DFT results

Zr at the (530)[001] Σ17 symmetric tilt GB in bcc Mo, on a Mo site at a distance of 3.0 Å from the grain boundary plane, 1 solute atom per 0.87 nm² of boundary
functional: r2SCAN
remark: this method missed its lab check
energy of the segregated solute minus that of the solute on a substitutional site in bulk Mo: -0.25 eV